First-principles data

We ran ωB97M-V//PBE0-D3(BJ) on the gas-phase reaction GaH2(OMe) → GaH3 + HCHO (remark: not checked against measurements) and found that its reaction enthalpy change, ΔH_rxn (298 K) is 147.9 kJ/mol, its Gibbs free energy change of the reaction at 298 K and 1 bar is 108 kJ/mol, its Gibbs free energy change of the reaction at 500 K and 1 bar is 81 kJ/mol and its Gibbs free energy change of the reaction at 700 K and 1 bar is 54 kJ/mol. We ran PBE0-D3(BJ)/SMD//B3LYP-D4 on the aqueous cleavage of the W-O bond of WO2(OH)-OWO2OH (a cluster model of WO3) by HF (3 further explicit waters, etchant at 1 mol/L, a path on which the metal first binds the new group) (remark: this method missed its lab check; includes the metal's uptake of water; the metal may hold too few waters; forms with a further bridge, which can be much lower, were left out) and found that its G_rel of the reactant complex (RC) at 25 °C, with the infinitely separated reactants set to zero is -9.6 kJ/mol, its G_rel of the intermediate after coordination of a new non-water ligand to the metal and before bond cleavage (25 °C, reference: separated reactants) is -42.0 kJ/mol, its ΔG_TS2 relative to the free reactants (W-O breaking, T = 25 °C) is -0.6 kJ/mol and its Gibbs energy ΔG of the post-reactive complex relative to the reactants at infinite separation (25 °C) is -9.0 kJ/mol. We ran transition-state theory on optB88-vdW//r2SCAN+rVV10 on the reaction MoCl5 → MoCl4* + Cl* at a full inhibitor layer of trichloro(propyl)silane (bound by Si(nPr)Cl3 → SiC3H7* + 3 Cl*; 2.0 per nm²), less one molecule per cell, on bare Mo(110) (1.54 nm² cell, gas at 10 Pa) (remark: not checked against measurements; an unconfirmed saddle; the inhibitors move aside, over an unknown barrier; the reference layer relaxed to a lower form; with estimated vibrations) and found that its log10(k/s⁻¹) from the adsorbed state at 400 °C is 10.6. We ran ωB97X-D3(BJ) on an intermediate of the gas-phase reaction Hf(N(CH3)2)4 + cyclo[NHSiH2NHSiH2] → Hf(NHSiH2NHSiH2N(CH3)2)(N(CH3)2)3 (singlet, with both the old and the new bonds; second reactant: a molecular model of a silazane ring of two Si; surface modeled: silicon nitride) and found that its length of the Hf–N bond that is cleaved in the reaction is 2.30 angstrom, its Mayer bond order of the Hf–N bond broken in the reaction is 0.46, its length of the Si–N bond that is cleaved in the reaction is 1.81 angstrom, its Mayer bond order of the Si–N bond broken in the reaction is 0.85, its hafnium–nitrogen distance for the bond that the reaction forms is 2.42 angstrom and its Mayer bond order for the hafnium–nitrogen bond established in the course of the reaction is 0.35. When β-Ga2O3 (C2/m) with F on 1.67% of the O sites (9.5×10²⁰ cm⁻³) (periodic array of neutral dopants, site beside 3 Ga (1 of them tetrahedral), at the undoped r2SCAN lattice, site symmetry m, no spin-orbit coupling) is calculated with HSE06 on r2SCAN geometries (remark: not checked against measurements; another form is close in energy, and other methods may prefer it), the dopant-induced VB edge shift (host-core reference) is -0.026 eV, the VBM spectral weight is 95 %, the fraction of the valence band edge state on fluorine is 0.1 %, the shift of the conduction band minimum on doping, referenced to the host atomic cores is -0.181 eV, the retained spectral weight at the conduction band minimum (CBM) is 99 % and the proportion of the CBM wavefunction residing on F is 0.5 %. When interstitial chlorine (Cl_i) in arsenic triselenide (C2/m, monoclinic) (each chemical potential set to the energy per atom of the pure element) is calculated with r2SCAN+rVV10 with HSE06 band edges (remark: a lower state may be missing; not converged with the cell's size; not checked against measurements), the midgap formation energy is 0.90 eV and the most stable charge state with the Fermi level at midgap is 1 e. We ran HSE06 on an interstitial O2 molecule in amorphous In-Ga oxide (In:Ga = 1:1) (at a site beside a void where it rests at charge 0 as a triplet O2 molecule, with O bonded to no metal, and O bonded to no metal) (remark: a learned potential made the glass; not checked against measurements, and a related check on crystals missed; one site in one model; includes a lasting rearrangement of the glass) and found that its U_eff is -0.77 eV. We ran PBEsol on Cu/Au(111) (single adatom, B step, triangular microfacet) (remark: the same calculation in r2SCAN+rVV10 missed its lab check on metal adatoms) and found that its atomic adsorption energy at the ascending step edge, relative to the free atom (negative if bound) is -3.643 eV. We ran HSE06//r2SCAN+rVV10 on amorphous Si3N4 with NH2 and NH (rearranged, 1.7 HCl adsorbed per nm²) (surface unit cell of 1.16 nm²) (remark: a rebuilt layer, which a real surface needn't reach; one patch of a glass that a learned potential made) and found that its HOMO level of the slab's upper half relative to vacuum is -6.30 eV and its CBM of the slab's upper half vs. vacuum is -1.06 eV. When the reactant complex of the gas-phase reaction Hf(N(CH3)2)3Cp + C6H5OH → Hf(OC6H5)(N(CH3)2)2Cp + HN(CH3)2 (singlet; second reactant: a molecular model of a phenolic hydroxyl; surface modeled: an oxidised carbon mask, or a resist) is calculated with ωB97X-D3(BJ), the entropy change from the isolated reactants at 298 K and 1 bar is -197.2 J/(mol K) and the net charge of the first reactant fragment from Hirshfeld population analysis is 0.06 e. When a surface Al atom (bonded to F and 4 O, and to N of the adsorbate; 1.7 Å below the adsorbate-free surface's top heavy atom) beside intact adsorbed N2H4 on a-Al2O3 (7.2 F/nm²) (surface coverage 0.90 nm⁻²) is calculated with HSE06 ΔSCF on r2SCAN+rVV10 geometries (remark: its lab check passed, but had no case like this; one small patch, and a learned potential made the glass; the surface is metastable, as it has a lower form; its calibration, in a metal, may not carry over), the Al 2p3/2 XPS binding energy referred to the vacuum level of the surface before adsorption and calibrated to a single measured peak is 81.68 eV. We ran LAK on r2SCAN geometries on an O atom (bonded to 2 In and 2 Zn; 3.37 Å from the defect) at an O vacancy (charge 0; the missing O was bonded to 2 In and 2 Zn; nearest metals In at 1.5 Å, Zn at 1.9 Å, In at 2.6 Å, Zn at 3.0 Å and Zn at 3.0 Å) in indium zinc oxide (amorphous, 1 In per 2 Zn) (remark: such values missed their lab check; a learned potential made the glass) and found that its nuclear quadrupole coupling constant C_Q of ¹⁷O is 2.44 MHz. When the aqueous oxidation of the Si-B bond of SiH2(OH)-BH3⁻ (a cluster model of boron-doped silicon) by H2O2 (microsolvated by 3 additional waters, 1 mol/L etchant, concerted oxidation) is calculated with ωB97M-V/SMD//B3LYP-D4 (remark: this method missed its lab check), the electronic energy change on forming the reactant complex from the isolated reactants is -37.5 kJ/mol and the electronic energy of the exit-channel complex relative to the separated-reactant asymptote is -533.7 kJ/mol. When a bilayer of α-In2Se3 (fourfold side down) in AbBcA AbBcA stacking (stacking written from the bottom layer up, anion sites capitalized) is calculated with r2SCAN+rVV10 (remark: not checked against measurements; rough, as the gap is nearly or fully closed; a layer's own planes slip at some shifts, so it may keep its form only by symmetry), the energy relative to AbBcA BcCaB stacking is 95.92 meV per unit cell, the interlayer gap Δz between the interfacial atomic planes is 3.893 angstrom and the electrostatic potential of the top vacuum region relative to the bottom one is -2480.7 mV. When SiH2F2* on NiSi(010) (Ni/Si termination, cell with b < a < c) is calculated with optB88-vdW//rev-vdW-DF2 (remark: the same calculation in rev-vdW-DF2 missed its lab check), the energy of adsorption (negative = exothermic) is -0.72 eV and the formation energy referenced to gas-phase HF, SiH4 and H2 is -3.30 eV. We ran optB86b-vdW on r2SCAN geometries on ruthenium diffusion via vacancies in niobium nitride (P-6m2, hexagonal) (replacing nitrogen, with a nitrogen-site vacancy as its partner) (remark: the same calculation in r2SCAN missed its lab check; may not be converged with the cell's size; a lower path may be missing) and found that its Q at fixed vacancy concentration is 1.41 eV. When a tungsten dopant on a boron site (W_B) in boron nitride (F-43m, cubic) (electrically neutral, paramagnetic with 1 unpaired e⁻) is calculated with HSE06 (partly with r2SCAN force constants) + T-matrix (remark: not checked against measurements; leaves out scattering by the defect's spin or reorientation; from a small supercell, whose images affect the defect strongly; the force constants are rough), the resonant frequency of phonon–defect scattering is 2.5 THz. We ran transition-state theory on ωB97M-V//r2SCAN+rVV10 on the reaction O-H* + HfCp2Me2 → O-Hf(C5H5)2Me* + CH4 (HfCp2Me2 = bis(cyclopentadienyl)dimethylhafnium) on amorphous TiO2 surface bearing 4.1 OH groups per nm² (at a gas pressure of 10 Pa, in a 1.46 nm² simulation cell) (remark: not checked against measurements; one patch of a glass that a learned potential made) and found that its EA (Arrhenius) for volatile product desorption at 250 °C is 0.19 eV and its log10 of the first-order rate constant for desorption of the gaseous product in s⁻¹ at 250 °C is 11.2. When interstitial titanium (Ti_i) in 4H-silicon carbide (4H polytype, charge +2, spin 1, about C3v symmetry, nucleus: Si with 4 C at 1.84 to 1.97 Å and 1 Ti at 2.52 Å, 2.52 Å from the atom with the most spin, mean of 3 alike) is calculated with DD-PBE0 on HSE06 geometries, the net spin within the atom's Voronoi cell is 0.028 electrons. We ran r2SCAN-D4/SMD//B3LYP-D4 with no outer waters on the aqueous equilibrium [MoO2(OH)2(H2O)] + H4SiO4 ⇌ [MoO2(H3SiO4)(OH)(H2O)2] (ligand, in any protonation state: silicate) (remark: not checked against measurements, and ωB97M-V/SMD's mean absolute error on binding constants is 8.1 log units) and found that its decimal logarithm of the equilibrium constant K at 25 °C is -0.3. We ran scalar-relativistic r2SCAN on an isolated pair of neutral P and Tl atoms (lowest electronic state found, positive if the Tl end is positive) and found that its electric dipole moment at an internuclear distance of 2 Å is 1.63 D, its electric dipole moment at an internuclear distance of 2.2 Å is 2.21 D and its electric dipole moment at an internuclear distance of 2.4 Å is 2.85 D. When a freestanding (111)-oriented HfO2 thin film 5 cation layers thick, cut from the ferroelectric orthorhombic Pca2_1 phase (polarization along c, 2 F⁻ adsorbed on the positive surface and 2 O replaced by F on the negative surface per 45 Å² cell) is calculated with one-shot HSE06 on r2SCAN+rVV10 orbitals and geometries (remark: not checked against measurements; the k-mesh can miss a band edge), the ionization energy I at the face with positive polarization charge is 7.26 eV, the IP (P⁻ surface) is 7.21 eV, the EA (positive polar face) is 1.42 eV, the electron affinity of the negative polar surface is 1.37 eV and the theoretical energy gap (counting any surface states) is 5.8 eV. We ran r2SCAN + dilute-defect thermodynamics on interstitial silicon (Si_i) in Rh2Si (rhodium silicide) (Pnma, orthorhombic) (remark: not checked against measurements; a host atom left its site as it relaxed; may depend on the cell's size) and found that its effective energy of formation of the defect at low temperature, stoichiometric crystal is 4.14 eV. When the reaction Si2H6(g) → SiH3* + SiH3* (dissociative adsorption) at the two atoms of the upper terrace's last dimer (bare Si and bare Si) on otherwise H-covered Si(001)-2×1 with rebonded SB steps (4.73 nm² cell) is calculated with rev-vdW-DF2//r2SCAN+rVV10 (remark: r2SCAN+rVV10 missed its lab check on barriers), the energy barrier measured from the adsorbed state is 0.49 eV, the ΔE‡ measured from the infinitely separated reactants is 0.14 eV, the activation energy for the back reaction is 2.52 eV and the effective energy barrier (largest climb from any state to any later state on the path) is 0.49 eV.